## TiN(111) covered by 2/3 ML O + 1/3 ML OH, both on the N sites that continue the bulk lattice, Cl atom (bonded to Al; accepting an H bond from O) of intact adsorbed AlMe2Cl, coverage 1.08 per nm²
RPBE ΔSCF on r2SCAN+rVV10 geometries results
remark: its lab check passed, but had no case like this; an idealized termination; the hole is probably overscreened in this small cell
core-level Cl 2p3/2 binding energy (from the Fermi level, calibrated to one measured line): 199.10 eV

## KTaO3 perovskite, (001) film at +1% biaxial strain, space group Amm2
PBEsol results
remark: not checked against measurements
strain energy relative to the stress-free cell: 16.2 meV per formula unit
mean in-plane stress (positive if tensile): 3.5 GPa

## amorphous InGaO_x (In/Ga = 2/1), O atom (bonded to 2 In and 1 Ga; to 3 In and 1 Ga without the defect; 1.66 Å from the defect) at an O vacancy (charge +2; the missing O was bonded to 2 In and 1 Ga; nearest metals Ga at 1.8 Å, In at 2.5 Å, In at 2.6 Å, In at 2.9 Å and In at 3.4 Å)
HSE06 on r2SCAN geometries results
remark: such values missed their lab check; a learned potential made the glass; includes a lasting rearrangement of the glass; the sign means little, as η is near 1
quadrupole coupling C_Q of ¹⁷O: -4.23 MHz

## Al3Sc [Pm-3m], Na migration by the vacancy mechanism, on Al's site, paired with a vacancy of Al
optB86b-vdW on r2SCAN geometries results
remark: not checked against measurements; activation energies built on it missed their lab check
migration barrier (in all three dimensions): 0.96 eV
top of the highest hop in which the guest moves (above the lowest guest-vacancy pair): 0.25 eV

## β-Si3N4 [P63/m], Mg on Si's site next to O on N's site, in its lowest form at each charge
r²SCAN results
remark: the supercell may bias an open shell's anisotropy; not checked against measurements
slope of the formation energy with tensile biaxial strain in the (001) plane (charge 0): -223 meV/%
slope of the formation energy with tensile strain under uniaxial stress along [100] (charge 0, minimum over orientations): -79 meV/%
slope of the formation energy with tensile strain under uniaxial stress along [100] (charge 0, maximum over orientations): -52 meV/%

## 1,3-dimethylimidazol-2-ylidene adsorbed on bare θ-TaN(0001), ending in Ta, coverage 1.12 per nm², intact
vdW-DF2 results
remark: the surface is metastable, as it has a lower form
shortest bond from adsorbate N to surface Ta: 2.14 Å

## gaseous TiCl(OH)2⁻, triplet, anion of: chlorodihydroxotitanium
ωB97X-D3(BJ) results
remark: a ground state's spin is unsure
zero-point energy: 0.673 eV
lowest harmonic wavenumber: 95 cm-1
highest harmonic wavenumber: 4001 cm-1

## adsorbed Au cluster of size n = 2 on Ta(110), lowest flat-lying form
r2SCAN+rVV10 results
shortest Au-Au distance within the cluster: 3.05 Å
shortest distance to a surface Ta atom: 2.67 Å
net Bader charge on the cluster: -1.41 e
net Hirshfeld spin moment on the cluster: 0.0 μB
adhesion energy against the free cluster frozen in this shape (positive if bound): 7.92 eV

## a-SiCN:H (39 at.% H, Si36N22C28H54), reaction Si-CH3 + HBr → Si-Br + CH4 of one molecule with one Si-CH3 bond, at one 1.88 Å bond picked for a low transition state, with the attacked Si bonded to 1 N and 3 C, and the leaving C to 3 H and 1 Si at angles of 106°, 112° and 116° to the bond
r2SCAN on r2SCAN+rVV10 geometries results
remark: not checked against measurements; the glass is a bond-switching model
energy of the molecule beside the bond before it reacts (relative to the free gas and the empty glass): 0.40 eV

## the gas-phase reaction GeMe3(NHiPr) → GeHMe3 + HN=CMe2
PBE0-D3(BJ) results
remark: not checked against measurements
activation enthalpy at 298 K (one step): 283.9 kJ/mol
activation entropy at 298 K and 1 bar (one step): -13 J/(mol K)

## solid Ru(cod)(C7H5F3) (C7H5F3 has SMILES FC(F)(F)c1ccccc1), molecular crystal, space group P212121, 4 formula units per primitive cell
PBE0-D4//rev-vdW-DF2 results
remark: the same calculation in rev-vdW-DF2 missed its lab check on differences between like compounds
static sublimation energy (no vibrations): 93.8 kJ/mol
sublimation enthalpy at 298 K (estimated as the static energy minus 2RT): 88.8 kJ/mol
D4 dispersion part of the static sublimation energy: 103.0 kJ/mol

## H-elimination step cyclo[CCCH2CH2CCCH2CH]* → cyclo[CCCH2CH2CCCHCH]* + H* on an Ru(0001) slab
r2SCAN+rVV10//rev-vdW-DF2 results
remark: not checked against measurements
reaction energy (each species adsorbed separately): -0.31 eV

## the Wulff shape of antipolar orthorhombic (Pbca) Hf0.5Zr0.5O2, long axis a, with water at a chemical potential of -1.0 eV from a free molecule's energy at 0 K, built from the faces (001), (010), (011), (100), (201), (210), (211)
r2SCAN+rVV10 results
remark: not checked against measurements
area share of the (211) faces: 57 %
area share of the (100) faces: 15 %
area share of the (001) faces: 14 %
area share of the (010) faces: 13 %
area share of the (011) faces: 0.0 %
area share of the (201) faces: 0.0 %

## CH3C(CH3)NCCHN(a) → CH3C(CH2)NCCHN(a) + H(a) on CoAl(110)-Al/Co
harmonic transition-state theory on r2SCAN+rVV10//rev-vdW-DF2 results
remark: the same calculation in rev-vdW-DF2 missed its lab check on barriers; the energy of spin polarization is rev-vdW-DF2's; the slab's lower magnetic state isn't used
log10 of the forward rate constant in s⁻¹ (200 °C): 5.6
log10 of the forward rate constant in s⁻¹ (300 °C): 6.9
log10 of the forward rate constant in s⁻¹ (400 °C): 7.7

## one N atom replacing one O atom in a-InGaZnO4 at a reduced density of 5.53 g/cm³, at an O site originally bonded to Ga at 1.86 Å, Zn at 1.94 Å, In at 2.32 Å, In at 2.40 Å
r²SCAN results
remark: a learned potential made the glass; not checked against measurements, and a related check on crystals missed; one site in one model
reaction energy of filling the O vacancy (negative if favourable) (from ½N2, charge 0 when empty and -1 when filled, Fermi level at the conduction band minimum): 0.38 eV
reaction energy of filling the O vacancy (negative if favourable) (from ½N2, charge +2 when empty and -1 when filled, Fermi level at the conduction band minimum): 0.70 eV

## surface reaction AlH_ad → Al_ad + H_ad on the Al termination of RuAl(100)
r2SCAN+rVV10//rev-vdW-DF2 results
remark: the same calculation in rev-vdW-DF2 missed its lab check
activation barrier from the adsorbed reactant: 0.93 eV

## cassiterite (SnO2), tin-site tungsten, net spin 0 μB at charge +2 and 1 μB at charge +1
r2SCAN + one-dimensional multiphonon theory with HSE06 coupling results
remark: other routes probably dominate; such values missed their lab check badly, and real capture can be far faster
direct multiphonon capture cross-section at 300 K (hole capture at charge +1): 1.1e-21 cm²

## gas-phase dissociative ionization e⁻ + Te(SiMe3)F → Te(SiMe3) + F⁺ + 2 e⁻
CCSD(T)//ωB97X-D3(BJ) results
remark: not checked against measurements
thermochemical threshold energy at 0 K: 20.77 eV

## a-Al2O3 (7.2 OH/nm²), Ti atom (bonded to 4 O, and to O of the surface) of intact adsorbed Ti(OMe)4, coverage 0.90 per nm²
r2SCAN ΔSCF on r2SCAN+rVV10 geometries results
remark: not checked against measurements; one small patch, and a learned potential made the glass; the surface is metastable, as it has a lower form; less sure, as electrons probably drifted into a level that the hole pulls down; less sure for a transition metal in a compound
core-level Ti 2p3/2 binding-energy shift (relative to Ti bonded to 4 O in gaseous Ti(OMe)4): 0.38 eV
final-state (screening) part of the Ti 2p3/2 shift (relative to Ti bonded to 4 O in gaseous Ti(OMe)4): -1.00 eV

## neutral complex [Ce(SO4)2(H2O)5] in water, distorted capped square antiprismatic, singlet, ligand bound by 4 sulfuryl O; ligand, in any protonation state: sulfate
B3LYP-D4/C-PCM with no outer waters results
shortest bond length from Ce to the ligand's sulfuryl O: 2.346 Å
longest bond length from Ce to the ligand's sulfuryl O: 2.389 Å
shortest bond length from Ce to water: 2.499 Å
longest bond length from Ce to water: 2.548 Å

## NbF5 + CH3OH → Nb(CH3O)F4 + HF (gas-phase protonolysis)
PW6B95-D3(BJ)//ωB97X-D3(BJ) results
remark: the same calculation in ωB97M-V missed its lab check on activation energies
activation enthalpy at 298 K (from separated reactants, singlet path): 0.4 kJ/mol

## Hf(NMe2)4 adsorbed on Si0.5Ge0.5(100)-(2×1), with one Cl on each dimer atom, coverage 0.82 per nm², intact
r2SCAN+rVV10 results
remark: not checked against measurements; one random arrangement of the alloy; at best metastable, as a reacted form is lower in r2SCAN+rVV10
adsorption energy (negative if bound): -0.70 eV

## Si-Sn bond oxidation in an aqueous medium with H2O2 as the oxidizing agent (SiGeSn represented by a Si(OH)3-SnH3 cluster), 3 further explicit waters, etchant at 1 mol/L, multistep oxidation
PBE0-D3(BJ)/SMD//B3LYP-D4 results
remark: this method missed its lab check
Gibbs energy barrier at 25 °C (largest rise from the reactants or any minimum reached first): 62.9 kJ/mol
log10 of the Eyring rate per bond in s⁻¹ (25 °C, 1 mol/L of etchant): 1.8

## wurtzite GaN with In on 16.7% of the cation sites, (0001) film at +1% biaxial strain, one quasi-random Ga40In8N48 cell, single domain
PBEsol results
remark: not checked against measurements
elastic constant C11: 299 GPa
elastic constant C12: 110 GPa
elastic constant C13: 89 GPa
elastic constant C33: 325 GPa
elastic constant C44: 83 GPa

## gas-phase reaction B(OH)3 → B(OH)2 + OH
a collision-limit estimate on ωB97M-V//PBE0-D3(BJ) results
remark: not checked against measurements
log10 of an upper bound on the high-pressure rate constant in s⁻¹ (200 °C): -49.4
log10 of an upper bound on the high-pressure rate constant in s⁻¹ (300 °C): -37.5
log10 of an upper bound on the high-pressure rate constant in s⁻¹ (400 °C): -29.2

## bare NiSi(010), in the setting Pnma, whose b is the shortest axis, surface Si atom (bonded to 4 Ni and Si, and to Si of the adsorbate; 0.1 Å above the adsorbate-free surface's top heavy atom) beside reacted SiMeCl3 (split into CH3Cl2Si (on Ni and Si) and Cl (on Si)), coverage 0.89 per nm²
RPBE ΔSCF on r2SCAN+rVV10 geometries results
remark: its lab check passed, but had no case like this; the thin slab distorts; the surface is metastable, as it has a lower form; other products may be lower
core-level Si 2p3/2 binding energy (from the Fermi level, calibrated to one measured line): 99.27 eV
core-level Si 2p3/2 binding-energy shift (relative to the substrate's own line): -0.40 eV

## cubic AlSb, cobalt in an interstitial position, with the pure elements as reservoirs
rev-vdW-DF2 with HSE06 band edges results
remark: a lower state may be missing; not checked against measurements
formation energy with Fermi level in mid gap: 2.09 eV
most stable charge with Fermi level in mid gap: 1 e

## amorphous Ga-Zn oxide (Ga:Zn = 1:5), O atom (bonded to 1 Ga and 3 Zn; 3.78 Å from the defect) at interstitial H (charge -1; as a hydroxyl; nearest metals Zn at 2.2 Å, Ga at 2.3 Å, Zn at 2.5 Å, Zn at 2.6 Å and Zn at 2.7 Å)
r²SCAN results
remark: such values missed their lab check; a learned potential made the glass; metals trap two of the electrons, and in HSE06 such forms are almost never as stable as charge +1; includes a lasting rearrangement of the glass
quadrupole coupling C_Q of ¹⁷O: -2.10 MHz
field-gradient asymmetry η: 0.31

## Pd solute at the Σ5(210)[001] STGB in bcc Mo, one solute atom per 0.89 nm²
r²SCAN results
remark: only its sign was checked against measurements
Rice-Wang change in the work of separation per solute atom (negative if embrittling) (solute at its most stable site on either fracture surface): -0.94 eV
change in the work of separation per area (solute at its most stable site on either fracture surface): -0.17 J/m²

## amorphous In-Ga oxide (In:Ga = 3:1), In atom (bonded to 6 O; 3.95 Å from the defect) at an O vacancy (charge +2; the missing O was bonded to 3 In; nearest metals In at 2.3 Å, In at 2.4 Å, In at 2.5 Å, In at 2.8 Å and Ga at 3.7 Å)
LAK on r2SCAN geometries results
remark: such values missed their lab check, which had only other elements; a learned potential made the glass; the sign means little, as η is near 1
quadrupole coupling C_Q of ¹¹⁵In: -104 MHz

## gaseous Ru(CO)3(PMe3), name: tricarbonyl(trimethylphosphine)ruthenium
ωB97M-V//ωB97X-D3(BJ) results
share of the extra electron's orbital in the relaxed anion that lies outside the free atoms' occupied shells: 4 %
root-mean-square radius of the extra electron's orbital in the relaxed anion: 2.1 Å

## zincblende GaP, missing phosphorus atom, charge +1, atom: Ga with 3 P at 2.38 to 2.44 Å, 2.1 Å from the defect
r²SCAN results
remark: the vacancy's electrons may be shared out unevenly
Bader charge of Ga (ground state): 0.52 e
change in the Bader charge of Ga (from the perfect crystal): -0.28 e